zircon (ZrSiO$_{4}$), oxygen monovacancy neighboring a silicon monovacancy ($\mathrm{V_{O}}$–$\mathrm{V_{Si}}$), charge -3, spin 1/2, about Cs symmetry, nucleus: Si with 4 O at 1.62 Å, 3.65 Å from the atom with the most spin
functional: r²SCAN on HSE06 geometries
remark: the isotropic part lacks core polarization
isotropic ²⁹Si hyperfine parameter A$_{iso}$: -21.4 MHz
²⁹Si anisotropic HFCC A$_{aniso}$ (A∥ = A$_{iso}$ + 2A_aniso): -1.03 MHz

4H-SiC [P6$_{3}$mc], boron substitutional on carbon neighboring a silicon-on-carbon antisite defect ($\mathrm{B_{C}}$–$\mathrm{Si_{C}}$), 4H polytype, charge 0, spin 1/2, on the quasi-cubic site of C and the quasi-cubic site of C, about C1 symmetry, nucleus: Si with 4 Si at 2.16 to 2.20 Å, part of the defect, 2.95 Å from the atom with the most spin
functional: hybrid DFT (HSE06)
remark: the isotropic part lacks core polarization
isotropic ²⁹Si hyperfine parameter A$_{iso}$: -41.9 MHz
²⁹Si anisotropic HFCC A$_{aniso}$ (A∥ = A$_{iso}$ + 2A_aniso): -30.4 MHz

Si, rhodium in an interstitial position ($\mathrm{Rh_{i}}$), charge +1, spin 1, about Td symmetry, nucleus: Si with 4 Si at 2.35 Å, 4.75 Å from the atom with the most spin, mean of 4 alike
functional: DD-PBE0 on HSE06 geometries
remark: the isotropic part lacks core polarization
isotropic ²⁹Si hyperfine parameter A$_{iso}$: 0.95 MHz
²⁹Si anisotropic HFCC A$_{aniso}$ (A∥ = A$_{iso}$ + 2A_aniso): -0.03 MHz

aluminum nitride AlN, silicon substitutional on aluminum neighboring a native nitrogen interstitial ($\mathrm{Si_{Al}}$–$\mathrm{N_{i}}$), charge -1, spin 1/2, about C1 symmetry, nucleus: Si with 4 N at 1.71 to 1.85 Å, part of the defect and with the most spin
functional: PBEsol on HSE06 geometries
remark: this charge is never the stable one; the isotropic part lacks core polarization
isotropic ²⁹Si hyperfine parameter A$_{iso}$: -315 MHz
²⁹Si anisotropic HFCC A$_{aniso}$ (A∥ = A$_{iso}$ + 2A_aniso): -24.7 MHz

zinc blende Si$_{0.5}$Ge$_{0.5}$ [F$\bar{4}$3m], palladium substitutional on silicon ($\mathrm{Pd_{Si}}$), an ordered alloy, charge -1, spin 1/2, about C1 symmetry, nucleus: Si with 4 Ge at 2.40 to 2.41 Å, 3.79 Å from the atom with the most spin
functional: r²SCAN on HSE06 geometries
remark: not the lowest state that a search found; the ground state is unsure; sensitive to the k-mesh; rough, as it's sensitive to the k-mesh; the isotropic part lacks core polarization
isotropic ²⁹Si hyperfine parameter A$_{iso}$: -38.5 MHz
²⁹Si anisotropic HFCC A$_{aniso}$ (A∥ = A$_{iso}$ + 2A_aniso): -4.15 MHz

hexagonal La$_{2}$O$_{3}$, germanium substitutional on lanthanum neighboring a silicon substitutional on lanthanum ($\mathrm{Ge_{La}}$–$\mathrm{Si_{La}}$), charge +1, spin 1/2, about C1 symmetry, nucleus: Si with 4 O at 1.64 to 1.67 Å and 2 La at 3.24 to 3.25 Å, part of the defect, 3.73 Å from the atom with the most spin
functional: PBEsol on HSE06 geometries
remark: this charge is never the stable one; the isotropic part lacks core polarization
isotropic ²⁹Si hyperfine parameter A$_{iso}$: -0.75 MHz
²⁹Si anisotropic HFCC A$_{aniso}$ (A∥ = A$_{iso}$ + 2A_aniso): -0.36 MHz

α-quartz SiO$_{2}$, carbon substitutional on oxygen neighboring lithium in an interstitial position ($\mathrm{C_{O}}$–$\mathrm{Li_{i}}$), charge 0, spin 1/2, about C1 symmetry, nucleus: Si with 3 O at 1.61 to 1.63 Å and 1 C at 1.83 Å, 1.83 Å from the atom with the most spin
functional: DD-PBE0 on HSE06 geometries
remark: the isotropic part lacks core polarization
isotropic ²⁹Si hyperfine parameter A$_{iso}$: 47.2 MHz
²⁹Si anisotropic HFCC A$_{aniso}$ (A∥ = A$_{iso}$ + 2A_aniso): -1.57 MHz

corundum (Al$_{2}$O$_{3}$), calcium substitutional on aluminum neighboring a silicon substitutional on aluminum ($\mathrm{Ca_{Al}}$–$\mathrm{Si_{Al}}$), charge +1, spin 1/2, about C1 symmetry, nucleus: Si with 6 O at 1.80 to 1.84 Å, part of the defect, 5.28 Å from the atom with the most spin
functional: PBEsol on HSE06 geometries
remark: the isotropic part lacks core polarization
isotropic ²⁹Si hyperfine parameter A$_{iso}$: 0.69 MHz
²⁹Si anisotropic HFCC A$_{aniso}$ (A∥ = A$_{iso}$ + 2A_aniso): -0.12 MHz

β-Si$_{3}$N$_{4}$, boron substitutional on silicon neighboring a hafnium substitutional on silicon ($\mathrm{B_{Si}}$–$\mathrm{Hf_{Si}}$), charge 0, spin 1/2, about Cs symmetry, nucleus: Si with 4 N at 1.69 to 1.76 Å, 1.76 Å from the atom with the most spin
functional: PBEsol on HSE06 geometries
remark: the isotropic part lacks core polarization
isotropic ²⁹Si hyperfine parameter A$_{iso}$: 15.4 MHz
²⁹Si anisotropic HFCC A$_{aniso}$ (A∥ = A$_{iso}$ + 2A_aniso): 0.45 MHz

hafnium oxide HfO$_{2}$ [Pca2$_{1}$], silicon substitutional on hafnium neighboring a zirconium substitutional on hafnium ($\mathrm{Si_{Hf}}$–$\mathrm{Zr_{Hf}}$), charge +1, spin 1/2, about C1 symmetry, nucleus: Si with 6 O at 1.78 to 1.87 Å, part of the defect, 1.78 Å from the atom with the most spin
functional: DD-PBE0 on HSE06 geometries
remark: the electron may be partly the host's own; the isotropic part lacks core polarization
isotropic ²⁹Si hyperfine parameter A$_{iso}$: 31.2 MHz
²⁹Si anisotropic HFCC A$_{aniso}$ (A∥ = A$_{iso}$ + 2A_aniso): -0.56 MHz

sinoite (Si$_{2}$N$_{2}$O), aluminum substitutional on silicon neighboring a boron substitutional on silicon ($\mathrm{Al_{Si}}$–$\mathrm{B_{Si}}$), charge 0, spin 1, about C1 symmetry, nucleus: Si with 1 O at 1.62 Å and 3 N at 1.66 to 1.82 Å, 3.23 Å from the atom with the most spin
functional: DD-PBE0 on HSE06 geometries
remark: the isotropic part lacks core polarization
isotropic ²⁹Si hyperfine parameter A$_{iso}$: 13.7 MHz
²⁹Si anisotropic HFCC A$_{aniso}$ (A∥ = A$_{iso}$ + 2A_aniso): -0.35 MHz

HfSiO$_{4}$ [I4$_{1}$/amd], iron substitutional on hafnium ($\mathrm{Fe_{Hf}}$), charge -1, spin 5/2, about D2d symmetry, nucleus: Si with 4 O at 1.62 to 1.63 Å, 3.56 Å from the atom with the most spin, mean of 4 alike
functional: r²SCAN on HSE06 geometries
remark: the isotropic part lacks core polarization
isotropic ²⁹Si hyperfine parameter A$_{iso}$: -2.61 MHz
²⁹Si anisotropic HFCC A$_{aniso}$ (A∥ = A$_{iso}$ + 2A_aniso): -0.57 MHz